Relaxed structures from a DFT study of the Ga vacancy at the P core of the Lomer edge dislocation in GaP (F-43m)

They can include metastable forms and reference structures, such as a clean host or a free molecule. Learned potentials proposed many of the starting structures, and made any amorphous part.

The defect in the dipole's cell (Ga279P280, charge -2, net moment 1 μB), relaxed in r2SCAN:
559
Lattice="19.1433 -19.3605 -1.9294 19.1434 19.3605 1.9258 0 0 15.4207" pbc="T T T"
P 29.351 -4.641 -0.15
Ga 19.178 -17.295 -0.002
P 21.194 -15.912 -0.002
P 17.383 -15.85 0.003
Ga 19.669 -11.764 -0.002
Ga 23.507 -11.798 -0.003
Ga 15.912 -11.676 -0.003
Ga 12.147 -11.518 -0.002
P 25.496 -10.454 -0.004
P 21.602 -10.383 -0.004
P 10.208 -10.26 -0.001
P 14.077 -10.266 -0.002
P 17.821 -10.337 -0.003
Ga 8.289 -6.421 0
Ga 12.122 -6.421 -0.002
Ga 15.877 -6.31 -0.004
Ga 19.605 -6.22 -0.003
Ga 23.485 -6.191 -0.006
Ga 27.473 -6.088 0.007
Ga 31.23 -6.088 0.007
P 10.206 -5.17 -0.001
P 6.459 -5.025 0.001
P 13.954 -5.025 -0.003
P 17.659 -4.841 -0.003
P 21.472 -4.826 -0.006
P 25.373 -4.768 -0.021
P 33.329 -4.769 -0.021
Ga 8.99 -1.195 0
Ga 11.417 -1.199 -0.001
Ga 5.326 -0.786 0.001
Ga 15.085 -0.787 -0.001
Ga 1.478 -0.707 0
Ga 18.936 -0.708 -0.001
Ga 22.818 -0.662 -0.008
Ga 35.885 -0.661 -0.01
Ga 29.353 -3.335 1.807
P 18.787 -18.642 1.924
Ga 17.594 -14.501 1.929
Ga 21.405 -14.547 1.925
P 23.412 -13.2 1.924
P 19.551 -13.13 1.926
P 15.834 -12.998 1.926
Ga 10.207 -8.971 1.926
Ga 14.072 -8.974 1.925
Ga 17.831 -8.997 1.924
Ga 21.615 -8.991 1.923
Ga 25.499 -9.023 1.929
Ga 29.351 -9.023 1.928
P 8.272 -7.709 1.928
P 12.143 -7.709 1.926
P 15.947 -7.626 1.924
P 19.694 -7.591 1.925
P 23.539 -7.61 1.921
P 27.412 -7.576 1.921
Ga 10.201 -3.892 1.927
Ga 6.566 -3.715 1.93
Ga 13.843 -3.715 1.923
Ga 17.472 -3.482 1.924
Ga 21.296 -3.449 1.919
Ga 25.245 -3.377 1.901
Ga 33.458 -3.377 1.9
P 8.452 -2.435 1.927
P 11.956 -2.439 1.927
P 4.915 -2.126 1.927
P 15.498 -2.127 1.925
P 19.284 -2.061 1.924
P 23.145 -2.029 1.919
P 35.557 -2.029 1.917
P 27.15 -1.931 1.89
P 31.553 -1.931 1.889
Ga 7.865 1.836 1.927
Ga 12.543 1.833 1.928
Ga 3.893 2.02 1.927
Ga 16.519 2.018 1.928
Ga 20.379 2.064 1.927
Ga 24.15 2.128 1.928
Ga 34.552 2.129 1.925
Ga 27.702 2.549 1.904
Ga 31 2.549 1.904
P 10.206 2.987 1.927
P 5.998 3.333 1.926
P 14.414 3.329 1.928
P 18.363 3.446 1.929
P 22.175 3.509 1.933
P 25.759 3.762 1.926
P 32.942 3.762 1.924
P 29.351 4.105 1.923
Ga 8.276 7.428 1.928
Ga 12.139 7.428 1.928
Ga 16.05 7.561 1.928
Ga 19.889 7.595 1.929
Ga 23.646 7.684 1.927
Ga 27.412 7.842 1.925
P 10.207 8.886 1.926
P 14.062 8.906 1.926
P 17.956 8.974 1.928
P 21.736 9.023 1.928
P 25.481 9.094 1.927
Ga 23.679 13.049 1.928
Ga 19.952 13.14 1.927
Ga 16.074 13.169 1.924
P 18.086 14.534 1.923
P 21.898 14.519 1.926
Ga 23.47 -6.205 3.848
Ga 27.396 -6.135 3.842
Ga 31.307 -6.135 3.842
P 25.365 -4.77 3.845
P 33.337 -4.771 3.845
P 29.351 -4.66 3.838
Ga 22.843 -0.674 3.847
Ga 35.859 -0.673 3.845
Ga 26.796 -0.61 3.825
Ga 31.907 -0.61 3.824
P 24.658 0.79 3.849
P 34.045 0.791 3.846
P 28.23 1.282 3.847
P 30.472 1.282 3.847
Ga 33.04 5.08 3.849
Ga 29.351 5.347 3.85
Ga 18.262 15.912 3.848
Ga 19.168 -17.3 3.852
P 17.366 -15.864 3.852
P 21.186 -15.916 3.851
Ga 19.668 -11.763 3.852
Ga 23.502 -11.804 3.853
Ga 15.91 -11.676 3.852
Ga 12.146 -11.517 3.854
P 25.492 -10.463 3.854
P 21.601 -10.384 3.851
P 10.208 -10.259 3.854
P 14.076 -10.265 3.853
P 17.82 -10.337 3.852
Ga 8.288 -6.42 3.856
Ga 12.123 -6.42 3.853
Ga 15.879 -6.309 3.851
Ga 19.606 -6.22 3.851
P 10.206 -5.169 3.854
P 6.458 -5.024 3.857
P 13.955 -5.024 3.852
P 17.663 -4.84 3.852
P 21.476 -4.825 3.85
Ga 8.99 -1.194 3.855
Ga 11.417 -1.198 3.853
Ga 5.318 -0.787 3.855
Ga 15.093 -0.789 3.853
Ga 1.462 -0.711 3.853
Ga 18.952 -0.712 3.852
P 7.425 0.513 3.853
P 12.986 0.508 3.855
P 3.519 0.671 3.853
P 16.894 0.669 3.854
P 20.771 0.718 3.853
Ga 10.207 4.459 3.855
Ga 6.159 4.719 3.854
Ga 14.253 4.717 3.856
Ga 18.152 4.812 3.856
Ga 21.964 4.858 3.859
Ga 25.662 5.08 3.851
P 8.25 5.971 3.854
P 12.164 5.97 3.854
P 16.144 6.158 3.855
P 20.007 6.228 3.858
P 23.724 6.362 3.855
P 27.421 6.564 3.854
P 31.281 6.565 3.852
Ga 14.059 10.337 3.859
Ga 17.943 10.368 3.854
Ga 21.727 10.363 3.856
Ga 25.485 10.386 3.854
P 16.02 11.749 3.851
P 23.611 11.734 3.855
P 12.147 11.783 3.851
P 19.864 11.768 3.855
Ga 22.085 15.878 3.853
P 20.273 17.3 3.851
P 18.787 -18.642 5.781
Ga 17.593 -14.502 5.775
Ga 21.402 -14.55 5.778
P 23.409 -13.205 5.778
P 19.55 -13.131 5.776
P 15.834 -12.999 5.779
Ga 10.207 -8.971 5.782
Ga 14.073 -8.973 5.78
Ga 17.831 -8.996 5.779
Ga 21.613 -8.994 5.779
Ga 25.496 -9.024 5.779
Ga 29.351 -9.033 5.78
P 8.272 -7.709 5.783
P 12.143 -7.708 5.781
P 15.948 -7.625 5.779
P 19.695 -7.59 5.78
P 23.538 -7.61 5.78
P 27.419 -7.567 5.78
Ga 10.201 -3.892 5.782
Ga 6.565 -3.714 5.785
Ga 13.844 -3.714 5.779
Ga 17.475 -3.483 5.78
Ga 21.301 -3.452 5.78
Ga 25.243 -3.384 5.78
Ga 33.461 -3.384 5.78
Ga 29.352 -3.257 5.78
P 8.452 -2.435 5.781
P 11.957 -2.439 5.781
P 4.912 -2.127 5.782
P 15.501 -2.127 5.781
P 19.29 -2.062 5.781
P 23.153 -2.031 5.781
P 35.549 -2.031 5.779
P 27.158 -1.932 5.78
P 31.545 -1.932 5.78
Ga 7.862 1.834 5.781
Ga 12.547 1.831 5.782
Ga 3.886 2.017 5.781
Ga 16.526 2.015 5.782
Ga 20.39 2.059 5.781
Ga 24.176 2.107 5.781
Ga 34.526 2.108 5.778
Ga 27.702 2.552 5.78
Ga 31 2.552 5.78
P 10.206 2.983 5.781
P 5.993 3.33 5.78
P 14.418 3.326 5.782
P 18.371 3.442 5.782
P 22.192 3.496 5.782
P 25.761 3.763 5.781
P 32.941 3.763 5.779
P 29.351 4.106 5.78
Ga 8.273 7.42 5.783
Ga 12.141 7.419 5.784
Ga 16.055 7.554 5.785
Ga 19.889 7.595 5.783
Ga 23.648 7.684 5.782
Ga 27.413 7.843 5.781
P 10.207 8.877 5.782
P 14.065 8.897 5.785
P 17.956 8.974 5.782
P 21.737 9.022 5.783
P 25.482 9.095 5.782
Ga 19.951 13.14 5.781
Ga 23.677 13.05 5.783
Ga 16.089 13.154 5.778
P 18.082 14.535 5.779
P 21.895 14.52 5.781
Ga 19.178 -17.296 7.707
P 17.383 -15.85 7.701
P 21.193 -15.913 7.706
Ga 19.667 -11.766 7.705
Ga 23.502 -11.805 7.704
Ga 15.911 -11.677 7.707
Ga 12.147 -11.518 7.709
P 25.492 -10.463 7.704
P 21.6 -10.385 7.706
P 10.208 -10.26 7.709
P 14.077 -10.266 7.707
P 17.821 -10.337 7.706
Ga 8.288 -6.42 7.711
Ga 12.123 -6.42 7.708
Ga 15.879 -6.309 7.706
Ga 19.606 -6.22 7.708
Ga 23.47 -6.206 7.711
Ga 27.396 -6.135 7.717
Ga 31.307 -6.135 7.718
P 10.206 -5.169 7.709
P 6.458 -5.024 7.712
P 13.955 -5.024 7.707
P 17.663 -4.84 7.708
P 21.477 -4.826 7.71
P 25.365 -4.771 7.715
P 33.337 -4.771 7.715
P 29.352 -4.66 7.722
Ga 8.99 -1.194 7.709
Ga 11.418 -1.198 7.707
Ga 5.318 -0.787 7.71
Ga 15.093 -0.789 7.708
Ga 1.462 -0.711 7.711
Ga 18.952 -0.712 7.71
Ga 22.843 -0.674 7.715
Ga 35.859 -0.673 7.713
Ga 26.796 -0.61 7.736
Ga 31.907 -0.61 7.735
P 7.425 0.513 7.709
P 12.986 0.508 7.71
P 3.518 0.671 7.709
P 16.895 0.669 7.71
P 20.771 0.718 7.71
P 24.658 0.79 7.714
P 34.045 0.791 7.711
P 28.23 1.282 7.713
P 30.472 1.281 7.713
Ga 10.207 4.455 7.708
Ga 6.157 4.716 7.708
Ga 14.254 4.713 7.71
Ga 18.154 4.809 7.709
Ga 21.965 4.858 7.705
Ga 25.662 5.079 7.711
Ga 33.04 5.08 7.709
Ga 29.351 5.347 7.71
P 8.249 5.966 7.708
P 12.164 5.965 7.709
P 16.147 6.152 7.71
P 20.007 6.227 7.708
P 23.724 6.361 7.709
P 27.421 6.564 7.708
P 31.281 6.564 7.706
Ga 14.063 10.336 7.71
Ga 17.945 10.365 7.71
Ga 21.726 10.363 7.71
Ga 25.485 10.387 7.71
P 16.02 11.749 7.71
P 23.61 11.734 7.71
P 12.14 11.793 7.71
P 19.862 11.769 7.71
Ga 18.257 15.909 7.709
Ga 22.081 15.878 7.709
P 20.267 17.298 7.708
P 18.808 -18.635 9.635
Ga 17.597 -14.499 9.633
Ga 21.407 -14.546 9.634
P 23.414 -13.199 9.634
P 19.553 -13.13 9.633
P 15.836 -12.998 9.635
Ga 10.207 -8.972 9.637
Ga 14.072 -8.975 9.635
Ga 17.831 -8.997 9.634
Ga 21.614 -8.992 9.635
Ga 25.499 -9.023 9.63
Ga 29.351 -9.024 9.631
P 8.272 -7.71 9.638
P 12.143 -7.71 9.635
P 15.947 -7.626 9.634
P 19.694 -7.592 9.635
P 23.538 -7.611 9.638
P 27.412 -7.577 9.638
Ga 10.201 -3.893 9.637
Ga 6.566 -3.715 9.64
Ga 13.843 -3.714 9.634
Ga 17.472 -3.482 9.636
Ga 21.296 -3.449 9.641
P 8.452 -2.435 9.636
P 11.956 -2.439 9.636
P 4.915 -2.126 9.638
P 15.498 -2.127 9.637
P 19.284 -2.061 9.638
P 23.145 -2.029 9.643
P 35.557 -2.029 9.641
Ga 7.865 1.835 9.636
Ga 12.544 1.832 9.637
Ga 3.892 2.019 9.636
Ga 16.52 2.017 9.636
Ga 20.38 2.064 9.636
Ga 24.151 2.128 9.635
Ga 34.552 2.129 9.632
P 10.206 2.984 9.637
P 5.997 3.331 9.636
P 14.414 3.327 9.638
P 18.364 3.445 9.637
P 22.176 3.509 9.632
P 25.76 3.762 9.636
P 32.942 3.762 9.634
P 29.351 4.105 9.637
Ga 8.273 7.419 9.635
Ga 12.141 7.419 9.635
Ga 16.055 7.554 9.635
Ga 19.89 7.593 9.636
Ga 23.647 7.683 9.637
Ga 27.412 7.842 9.636
P 10.207 8.877 9.636
P 14.065 8.897 9.635
P 17.957 8.973 9.638
P 21.737 9.022 9.637
P 25.482 9.094 9.636
Ga 19.951 13.14 9.638
Ga 23.677 13.05 9.638
Ga 16.089 13.154 9.641
P 18.082 14.535 9.639
P 21.895 14.52 9.637
Ga 25.245 -3.377 9.66
Ga 33.459 -3.377 9.659
P 27.15 -1.931 9.671
P 31.553 -1.931 9.67
Ga 27.702 2.549 9.656
Ga 31 2.548 9.655
Ga 29.352 -3.335 9.753
Ga 19.182 -17.292 11.563
P 21.198 -15.91 11.562
P 17.385 -15.849 11.563
Ga 19.669 -11.764 11.562
Ga 23.508 -11.798 11.562
Ga 15.912 -11.676 11.562
Ga 12.147 -11.519 11.564
P 25.496 -10.454 11.564
P 21.602 -10.383 11.563
P 10.208 -10.261 11.564
P 14.077 -10.266 11.563
P 17.822 -10.337 11.562
Ga 8.289 -6.422 11.566
Ga 12.122 -6.421 11.563
Ga 15.877 -6.31 11.561
Ga 19.605 -6.22 11.562
Ga 23.485 -6.192 11.566
Ga 27.473 -6.088 11.552
Ga 31.23 -6.088 11.553
P 10.206 -5.17 11.564
P 6.459 -5.025 11.567
P 13.954 -5.025 11.562
P 17.659 -4.841 11.563
P 21.472 -4.827 11.566
P 25.373 -4.769 11.581
P 33.329 -4.769 11.58
Ga 8.99 -1.196 11.565
Ga 11.417 -1.199 11.563
Ga 5.326 -0.786 11.565
Ga 15.086 -0.787 11.563
Ga 1.478 -0.707 11.565
Ga 18.936 -0.708 11.564
Ga 22.818 -0.662 11.57
Ga 35.884 -0.662 11.568
Ga 26.711 -0.603 11.629
Ga 31.993 -0.602 11.627
P 7.43 0.514 11.564
P 12.981 0.51 11.566
P 3.53 0.674 11.564
P 16.883 0.672 11.565
P 20.75 0.724 11.564
P 24.613 0.822 11.554
P 34.09 0.823 11.551
P 28.225 1.258 11.568
P 30.477 1.258 11.567
Ga 10.207 4.46 11.564
Ga 6.161 4.72 11.563
Ga 14.251 4.717 11.565
Ga 18.149 4.813 11.565
Ga 21.961 4.86 11.564
Ga 25.66 5.078 11.566
Ga 33.042 5.078 11.564
Ga 29.351 5.348 11.565
P 8.251 5.971 11.565
P 12.163 5.971 11.565
P 16.143 6.158 11.566
P 20.004 6.229 11.565
P 23.723 6.362 11.564
P 27.419 6.563 11.563
P 31.283 6.563 11.562
Ga 14.059 10.337 11.561
Ga 17.943 10.367 11.566
Ga 21.726 10.362 11.565
Ga 25.485 10.385 11.564
P 16.02 11.749 11.568
P 23.61 11.733 11.565
P 12.147 11.783 11.568
P 19.864 11.768 11.565
Ga 18.262 15.912 11.57
Ga 22.085 15.878 11.565
P 20.273 17.3 11.565
P 29.352 -4.641 11.71
P 18.808 -18.635 13.491
Ga 17.597 -14.499 13.491
Ga 21.408 -14.545 13.49
P 23.415 -13.198 13.49
P 19.554 -13.129 13.491
P 15.836 -12.998 13.49
Ga 10.207 -8.972 13.492
Ga 14.073 -8.974 13.49
Ga 17.832 -8.996 13.489
Ga 21.618 -8.989 13.49
Ga 25.514 -9.004 13.49
Ga 29.351 -9.007 13.49
P 8.272 -7.71 13.493
P 12.143 -7.71 13.491
P 15.947 -7.626 13.489
P 19.695 -7.591 13.49
P 23.541 -7.608 13.49
P 27.422 -7.555 13.49
Ga 10.201 -3.894 13.492
Ga 6.571 -3.716 13.495
Ga 13.838 -3.716 13.489
Ga 17.457 -3.483 13.49
Ga 21.263 -3.444 13.491
Ga 25.219 -3.309 13.49
Ga 33.484 -3.31 13.49
P 8.454 -2.435 13.492
P 11.953 -2.439 13.492
P 4.925 -2.125 13.493
P 15.488 -2.125 13.492
P 19.26 -2.058 13.492
P 23.092 -2.026 13.491
P 35.61 -2.026 13.489
P 27.082 -1.915 13.491
P 31.622 -1.914 13.49
Ga 7.867 1.837 13.492
Ga 12.541 1.834 13.493
Ga 3.896 2.021 13.492
Ga 16.516 2.019 13.493
Ga 20.375 2.067 13.492
Ga 24.148 2.128 13.492
Ga 34.555 2.129 13.489
Ga 27.706 2.545 13.491
Ga 30.996 2.545 13.49
P 10.206 2.987 13.493
P 6 3.333 13.492
P 14.411 3.329 13.494
P 18.36 3.448 13.493
P 22.173 3.51 13.493
P 25.761 3.759 13.491
P 32.941 3.759 13.489
P 29.351 4.106 13.49
Ga 8.276 7.428 13.491
Ga 12.138 7.428 13.492
Ga 16.049 7.561 13.494
Ga 19.888 7.595 13.493
Ga 23.645 7.684 13.492
Ga 27.412 7.842 13.491
P 10.207 8.886 13.493
P 14.061 8.906 13.494
P 17.955 8.975 13.494
P 21.736 9.023 13.493
P 25.481 9.094 13.492
Ga 23.679 13.049 13.493
Ga 19.953 13.14 13.492
Ga 16.074 13.168 13.495
P 18.086 14.534 13.495
P 21.898 14.519 13.492
Ga 26.711 -0.603 15.353
Ga 31.993 -0.602 15.352
P 7.43 0.515 15.419
P 12.981 0.51 15.421
P 3.53 0.674 15.42
P 16.883 0.672 15.421
P 20.75 0.725 15.42
P 24.613 0.822 15.429
P 34.09 0.823 15.427
P 28.225 1.259 15.413
P 30.477 1.258 15.413
Ga 10.207 4.463 15.42
Ga 6.162 4.722 15.419
Ga 14.25 4.719 15.421
Ga 18.149 4.814 15.421
Ga 21.961 4.86 15.421
Ga 25.66 5.078 15.417
Ga 33.042 5.078 15.415
Ga 29.351 5.348 15.416
P 8.251 5.974 15.42
P 12.162 5.974 15.421
P 16.142 6.159 15.421
P 20.004 6.229 15.422
P 23.722 6.362 15.42
P 27.419 6.563 15.419
P 31.283 6.564 15.417
Ga 14.044 10.356 15.42
Ga 17.939 10.37 15.421
Ga 21.725 10.363 15.421
Ga 25.485 10.385 15.42
P 23.61 11.733 15.421
P 12.136 11.806 15.42
P 16.017 11.751 15.42
P 19.862 11.768 15.42
Ga 18.295 15.916 15.419
Ga 22.1 15.878 15.42
P 20.298 17.303 15.419
